Within harmonic transition-state theory on rev-vdW-DF2, the reaction acac* + HCOOH* → Hacac* + HCOO* on Ru(0001) (Hacac: acetylacetone (enol), acac: acetylacetonate) (remark: this method missed its lab check on barriers) is found to have a log10 of the forward rate constant in s⁻¹ at 200 °C, per site at unit coverages of 13.0, a log10 of the forward rate constant in s⁻¹ at 300 °C, per site at unit coverages of 13.1, a log10 of the forward rate constant in s⁻¹ at 400 °C, per site at unit coverages of 13.0 and a log10 of the backward rate constant in site⁻¹ s⁻¹ at 300 °C and unit coverages of 9.5.
the reaction BBr3* → BBr2* + Br* on Mo(110) was studied in harmonic transition-state theory on RPBE//rev-vdW-DF2 (remark: the saddle is mainly another motion than the bond's breaking; a reactant or product has no intact minimum), where its log10 of the forward rate constant in s⁻¹ at 200 °C equals 11.1, its log10 of the forward rate constant in s⁻¹ at 300 °C equals 11.3, its log10 of the forward rate constant in s⁻¹ at 400 °C equals 11.5 and its log₁₀ of the surface reaction probability per collision from the gas phase at 300 °C equals -6.1.